Calculated properties

## CsCl-type RuAl(110) / L12 Al3Sc(111) junction, written bottom/top, 12:5 surface unit cells matched, mismatch strain up to 1.6%, each crystal twisted by 19° from the previous one (close-packed rows)
r2SCAN results
remark: an idealized interface
net Bader charge per area of the lower RuAl: -7.8 e/nm²
net Bader charge per area of the upper Al3Sc: 7.8 e/nm²

## CsCl-type RuAl(110) / CsCl-type RhAl(110) junction, bottom → top, ε_max = 0.1%, close-packed rows ∥
r2SCAN results
remark: an idealized interface
net Bader charge per area of the lower RuAl: -1.7 e/nm²
net Bader charge per area of the upper RhAl: 1.7 e/nm²